DFT results

With binary-encounter-Bethe (BEB) theory on Hartree-Fock orbitals with an ωB97M-V threshold, we obtain for gaseous RhCp(CO)(NMe3) (name: carbonyl(cyclopentadienyl)(trimethylamine)rhodium) (remark: not checked against measurements; Hartree-Fock's electronic state may differ from DFT's) a peak value of the total electron ionisation cross-section Q_ion of 29.8 Å² and an electron ionization (EI) cross-section peak energy of 78 eV. With LDA on r2SCAN+rVV10 geometries, we obtain for a free-standing (011) film of 4 cation layers cut from polar orthorhombic (Pca21) ZrO2 (polar axis c, 1×2 cell, with 1 × (O²⁻ added on the positive face and O²⁻ taken off on the negative face) per 76 Å² cell, faces named by its polarization as cut) (remark: not checked against measurements) an E(parent bulk) − E(monoclinic P21/c bulk) of 40.1 meV per cation. Calculations on a Ga atom (neighbours O at 1.87, 1.90, 1.93, 1.97 and 2.18 Å; nearest metal In at 2.94 Å; 2.25 Å from the defect) at interstitial H (charge +1; as a hydroxyl; nearest metals Ga at 2.3 Å, Zn at 2.4 Å, Zn at 2.5 Å, Zn at 2.6 Å and In at 3.1 Å) in a-InGaZnO (In:Ga:Zn = 1:1:2) with HSE06 ΔSCF on r2SCAN geometries (remark: not checked against measurements; a learned potential made the glass; without the cell's charged background, about 0.2 eV higher per unit of positive charge) yield a ΔBE(Ga 2p) relative to the Ga mean in the defect-free film of 0.19 eV. Calculations on NH3 on the fluorinated anatase TiO2(101) surface, terminal F 5.2 nm⁻², bridging F 5.2 nm⁻² (molecularly adsorbed at 0.86 per nm²) with RPBE-D3//r2SCAN+rVV10 (remark: not checked against measurements) yield an adsorption energy E_ads (negative = exothermic) of -0.66 eV. With RPBE//rev-vdW-DF2, we obtain for CF3CHCHC(CF3)O(ads) on Al-terminated CuAl2(001), θ phase (remark: the same calculation in rev-vdW-DF2 missed its lab check on binding energies) an adsorption Gibbs free energy ΔG_ads(T, p) at T = 200 °C and p = 10 Pa, harmonic approximation of -0.28 eV, an adsorption Gibbs free energy ΔG_ads(T, p) at T = 300 °C and p = 10 Pa, harmonic approximation of 0.05 eV and an adsorption Gibbs free energy ΔG_ads(T, p) at T = 400 °C and p = 10 Pa, harmonic approximation of 0.37 eV. With DFT (LDA), we obtain for SrTiO3 in its perovskite form ((001) film clamped to the lattice of SrIrO3, space group Ima2, pseudocubic axes a ≤ b) (remark: the same calculation in r2SCAN+rVV10 missed its lab check; the cell is polar, so this may be a frozen ferroelectric's response; its symmetry isn't settled; r2SCAN+rVV10 missed a lab check of how strain shifts anatase's soft mode; omits the quantum motion that keeps real SrTiO3 non-polar) an a-axis soft-mode frequency of 7 cm-1, a frequency of the soft mode polarized along b of 7 cm-1, a polar soft-mode frequency ωSM along c of 60 cm-1, a soft-mode fraction of the ionic dielectric tensor component ε_ion,aa of 0.92, a relative weight of the soft mode in the phonon part of the permittivity (E ∥ b) of 0.92 and a proportion of the ionic dielectric response along c arising from the soft phonon of 0.16. With transition-state theory with Eckart tunneling on ωB97M-V//ωB97X-D3(BJ), we obtain for the protonolysis reaction MoOF4(g) + CH3OH(g) → MoO(CH3O)F3(g) + HF(g) (remark: this method missed its lab check on rates) a log10 of the per-collision reaction probability at 100 °C in the high-pressure limit of -5.9, a log10 of the per-collision reaction probability at 200 °C in the high-pressure limit of -5.7, a log10 of the per-collision reaction probability at 300 °C in the high-pressure limit of -5.5 and a log10 of the per-collision reaction probability at 400 °C in the high-pressure limit of -5.4. Calculations on gaseous MoF2Cl3⁻ (triplet, anion of: trichlorodifluoromolybdenum) with r2SCAN-D4//ωB97X-D3(BJ) (remark: the singlet is spin-contaminated, so the true gap is probably about twice this) yield a S–T gap E_singlet − E_triplet (without ZPVE) of 0.36 eV. Calculations on a PKA on the N sublattice of silicon nitride (prototype: β-Si3N4, PKA site: on 3-fold axis, CN = 3 (Si), cell: 182 atoms, T = 0 K, PKA direction: [-0.17 -0.01 0.19 -1], angle to PKA→bonded neighbor vector: 70°, impact parameter b = 1.2 Å for N 3.8 Å ahead, E_PKA = 15.7 eV, one trajectory) with DFT-r2SCAN (remark: not checked against measurements) yield a max. PE over trajectory frames (perfect lattice taken as zero) of 13.40 eV. Calculations on copper on a lattice site in diamond (carbon) (total magnetic moment 2 μB for q = -1 and 1 μB for q = -2) with DFT-HSE06 yield an E(2−/−) - E_VBM of 4.00 eV and an E_CBM - E(2−/−) of 1.29 eV. With PBE0-D3(BJ), we obtain for the gas-phase reaction Ti(C5Me5)(NH2)3 → Ti(C5Me5)(NH2)2 + NH2 a R(Ti-N_LG) in the reactant, LG = leaving group of 1.910 Å, a total Wiberg-Mayer bond order to the dissociating ligand of 1.03, a compliance-based force constant of the bond that breaks of 294 N/m, a q_Bader(LG), reactant (LG = leaving group) of -0.55 e and an electronic dissociation energy to frozen fragments of 374 kJ mol⁻¹. With ωB97M-V//ωB97X-D3(BJ), we obtain for gaseous GaH(NMe2)2 (name: bis(dimethylamido)hydridogallium) (remark: not checked against measurements; the ion is at best metastable) an AEA of -0.04 eV and a vertical photodetachment energy of the anion of 1.15 eV. Calculations on diamond-structure Si (Fd-3m) in which Sb replaces 0.781% of the atoms (N_Sb = 3.9×10²⁰ cm⁻³) (periodic neutral impurities, r2SCAN lattice of the undoped host, spin-orbit coupling neglected) with HSE06 on r2SCAN geometries (remark: not checked against measurements) yield an impurity scattering potential for electrons (rms matrix element times cell volume) at q = 0.58 Å⁻¹ and 0.04 eV from the conduction band edge of 7 eV Å³. Calculations on a free-standing (-111) slab of monoclinic (P21/c) Hf0.5Zr0.5O2 with 8 cation layers (ordered in alternate Hf and Zr planes, lattice relaxed in the film plane, areas from the initial cut, zero adsorbate coverage) with r2SCAN on r2SCAN+rVV10 geometries (remark: not checked against measurements) yield a surface energy (mean of both faces) of 1.2 J m⁻², an energy with respect to the bulk monoclinic (P21/c) phase of 204.2 meV per cation and an abs(E_vac(top face) − E_vac(bottom face)) of 0.05 eV. Calculations on F at the Σ5 (310)[001] symmetric tilt grain boundary of Ir (fcc) (1.07 solute atoms/nm²) with DFT-PBEsol (remark: the same calculation in r2SCAN missed its lab check) yield a minimum segregation energy over all sites, relative to the most stable bulk Ir site (negative if bound) of -1.64 eV. With transition-state theory on r2SCAN+rVV10, we obtain for the reaction [CH3O3S]* + HfCl4 → Cl* + [CH3O3S]HfCl3* at a full inhibitor layer of methanesulfonic acid (bound by MeSO3H + OH* → CH3SO3* + H2O; 4.2 per nm²), less one molecule per cell, on amorphous HfO2 with 6.7 OH per 100 Å² of surface (1.19 nm² surface unit cell, gas-phase pressure of 10 Pa) (remark: not checked against measurements; one patch of a glass that a learned potential made; other bonds change too; the reference layer relaxed to a lower form; with estimated vibrations) a lg(A/s⁻¹) for the forward reaction of the adsorbed reactant, T = 250 °C of 13.1 and a log10 of the rate constant from the adsorbed state in s⁻¹ at 250 °C of 4.7.